DFT results

formula; case; theory; remark; ¹⁷O C_Q [MHz]; electric field gradient asymmetry parameter
a-InGaZnO4; O atom (bonded to 1 In, 1 Ga and 1 Zn at 1.80 to 2.10 Å), defect-free, quenched sample 8; DFT (r2SCAN); "such values missed their lab check; a learned potential made the glass"; 5.44; 0.46